Simulation summary

Crystal  System  Theory  Result
H/Ge(110) at a coverage of one H on every top-layer Ge atom  etch step (*Ge)(*GeH)2GeBr + HBr(g) → (*Ge)(*GeH)GeBr2 + *GeH2 (HBr breaking the Ge-Ge chain bond), 1.36 nm² surface cell  r²SCAN+rVV10  zero-point correction to the adsorption energy before reaction 0.03 eV; zero-point correction to the reaction energy (from the separated reactants to the product) 0.05 eV
OH-terminated α-cristobalite SiO2(101) with 4.9 OH nm⁻² as single silanols  reaction O-Ta(NMe2)4* + N2H4 → O-Ta(NMe2)3(NHNH2)* + HNMe2 (co-reactant's ligand exchange; following O-H* + Ta(NMe2)5 → O-Ta(NMe2)4* + HNMe2; the grafted Ta is bonded to one O of the surface), 1.63 nm² supercell  r²SCAN+rVV10  zero-point correction to the adsorption energy before reaction 0.06 eV; zero-point correction to the reaction energy (from the separated reactants to the separated products) 0.05 eV